Computed values

Al4In4P5Sb3 (space group No. 6), neutral phosphorus antisite on the antimony site (PSb) (next to 1 Al and 3 In), pure-element reservoirs, 64-atom supercell / optB86b-vdW (remark: doubtful: it includes the strain energy of another functional's geometry) / formation enthalpy -0.70 eV
Rh3RuCa2Si4 (space group No. 115), gold at the rhodium position (AuRh) (site 2 of 3), 1 out of 12 / r²SCAN / substitutional energy 1.80 eV
L10 IrV, sodium at the vanadium position (Na_{V}), 1 out of 16 / r²SCAN / electronic density of states near the Fermi level (within about 0.4 eV) 1.026 states/eV per atom
Ru5MoW2Ta2 (space group No. 10), neutral tantalum vacancy (VTa), supercell size: 30 atoms / GGA-PBEsol / electronic density of states near the Fermi level (within about 0.4 eV) 0.555 states/eV per atom
SbSeO (space group C2), sheet, 2 layers / GGA-PBEsol / directionally averaged hole effective mass (harmonic mean) 0.343 m_0
CuCo3(11-20) slab (space group No. 166), 7.4-Å-thick slab / MEAM (force field) / γ_surf 1.95 J m⁻²
Ti6Rh7Al16 (space group Fm-3m) / MS1 / electronic density of states near the Fermi level (within about 0.4 eV) 0.543 states/eV per atom
CoYLa2Mg (space group No. 123), neutral cobalt antisite on the lanthanum site (CoLa), pure-element reservoirs, 30-atom supercell / HSE (remark: doubtful: it includes the strain energy of another functional's geometry) / formation enthalpy 0.80 eV
AlZnPdRh (space group No. 99) / GGA-PBEsol / heat of formation -0.79 eV atom⁻¹
PdIr2Fe(11-20) slab (space group No. 160), 8.1-Å-thick slab / SOGGA / magnetization M 0.65 μB/atom
LaCu2P2 (space group P-3m1) / HSE (remark: doubtful: it includes the strain energy of another functional's geometry) / heat of formation -0.76 eV atom⁻¹
CaHe2ZrF6 (space group Fm-3m), neutral Ca vacancy, 40-atom cell, from the pure elements / r²SCAN (remark: doubtful: the cell's symmetry or starting geometry may have kept it from a lower structure) / formation enthalpy 16.76 eV
NiIr2Zr (space group No. 123), silver at the nickel position (AgNi), 1 out of 8 / LDA (remark: doubtful: it includes the strain energy of another functional's geometry) / substitutional energy 0.98 eV
Al2Ga4PSb5 (space group No. 146) / PET-OMat-S (machine-learned potential) / average volume per atom 28.5 Å3/atom
SnIn4 (space group No. 12), magnesium at the tin position (MgSn), 1 out of 6 / GGA-PBEsol / substitutional energy -0.03 eV
stannite-type SnZnCu2Se4, silicon at the tin position (SiSn), 1 out of 4 / HSE (remark: doubtful: it includes the strain energy of another functional's geometry) / substitutional energy -0.07 eV
AlRh3(100) slab (space group No. 139), 5.7-Å-thick slab / HSE / electronic density of states near the Fermi level (within about 0.2 eV) 0.562 states/eV per atom
TiVFeCo (space group F-43m), neutral Fe vacancy, 32-atom cell / r²SCAN (remark: doubtful) / electronic density of states near the Fermi level (within about 0.4 eV) 0.733 states/eV per atom / spin polarization ratio near the Fermi energy 50.50 % / total spin magnetic moment of the cell 14.43 Bohr magnetons / maximum local spin moment 1.590 Bohr magnetons
orthorhombic Cu2GeSe3, tin at the selenium position (SnSe) (next to 2 Cu and 2 Ge), 1 out of 15 / r²SCAN+rVV10 / substitutional energy 1.01 eV
TiSi2 (space group No. 153), magnesium at the titanium position (MgTi), 1 out of 9 / SevenNet-0 (machine-learned potential) / substitutional energy 2.58 eV
AgAl5 (space group P3m1), neutral Al interstitial, 48-atom cell / MS1 / electronic density of states near the Fermi level (within about 0.4 eV) 0.365 states/eV per atom
MnHf3N(110) slab (space group No. 63), 6.2-Å-thick slab / HISS / calculated band-gap energy 0.00 eV
Zr5S2Se8 (space group No. 2), antimony at the sulfur position (SbS), 1 out of 4 / r²SCAN+D3(BJ) / calculated occupied-unoccupied gap 0.000 eV
Fe2BaSi2(101) slab (space group No. 139), 11.4-Å-thick slab / GGA-PBEsol / electronic density of states near the Fermi level (within about 0.2 eV) 0.749 states/eV per atom / spin polarization ratio near the Fermi energy -31.32 % / maximum local spin moment 1.348 Bohr magnetons